PBEsol run on TaWTcC2N in Amm2 finished: shear modulus = 264 GPa, Young's modulus = 645 GPa
r2SCAN run on MnWN2 in No. 194 finished: density = 10.98 g/cm³, cohesive energy = 5.82 eV/atom
PBE0 run on ordered Cs2.25K0.75B6O10Br in No. 160 finished: net magnetic moment = 0.00 μB/atom
r2SCAN run on Na11Sb3S16 in P1 finished: shear modulus = 9 GPa, Young's modulus = 22 GPa
r2SCAN run on Re5CoN2 in Pmm2 finished: net magnetic moment = 0.00 μB/atom
r2SCAN run on Sc4GaN3 in P63/mmc finished: net magnetic moment = 0.00 μB/atom
HSE06 run on Cs2SnF4 in No. 62 finished: theoretical least direct gap = 3.26 eV, theoretical band gap with spin-orbit coupling = 3.23 eV
r2SCAN run on KTl3Zn2B4O10 in No. 1 finished: bulk modulus = 31 GPa
r2SCAN run on HfNiCu2 in No. 59 finished: resistivity at 300 K of a square wire 8 nm wide in r2SCAN = 27.3 μΩ cm
r²SCAN+rVV10 run on PbO in No. 132 finished: formation energy = -1.16 eV/atom; vs lab value: PbO (phase not stated): formation enthalpy -217.86 kJ/mol (298 K)
HSE06 run on CaPbN2 in No. 166 finished: theoretical least direct gap = 1.37 eV, theoretical band gap with spin-orbit coupling = 0.99 eV
r2SCAN run on NaY11Zr3TcO24 in No. 1 finished: bulk modulus = 139 GPa
r2SCAN run on FeHfTe in F-43m, (331) surface, no spin (remark: may be polar) finished: surface energy = 1.67 J/m2
r²SCAN, against HSE06's band edges run on NiAs-type MgTe, interstitial H atom (H(i)) finished: defect's donor level, below the conduction-band bottom = 0.26 eV, defect's acceptor level, above the valence-band top = 1.42 eV, defect's deepest level, from the nearer band edge = 0.26 eV, formation energy of interstitial H⁺ at the valence-band top, from H2 gas = 1.15 eV
B3LYP run on AuRh15(BO3)16 in No. 2 finished: formation energy = -1.80 eV/atom
r2SCAN run on CaLu2Rh2GeSi2 in No. 63, (010) facet finished: surface energy = 1.14 J/m2
r²SCAN+rVV10 run on Fr2Au in No. 164 finished: formation energy = -0.14 eV/atom
HSE06 run on NaCuO2 in No. 12 finished: formation energy = -0.92 eV/atom
r²SCAN+U run on TiNbO3 in R-3 (remark: the magnetic order is undecided) finished: net magnetic moment = 0.00 μB/atom
r²SCANh run on Ca7SnNb8F48 in No. 8 (remark: the magnetic order is undecided) finished: largest atomic moment = 0.49 μB, magnetisation = 0.08 T, lead of parallel spins over the best other order = 0.0 meV per magnetic atom
HSE06 run on marcasite-type RuAs2 in No. 58 finished: theoretical band gap = 0.96 eV; vs lab value: optical gap 0.8 eV (300 K, direct, approximate)
r²SCAN+rVV10 run on BiNb2S4 in C2 finished: bulk modulus = 79 GPa
HSE06 run on Hf3AsN3 in No. 12 finished: theoretical least direct gap = 1.50 eV
HSE06 run on HfGe4O10 in No. 60 finished: theoretical least direct gap = 4.23 eV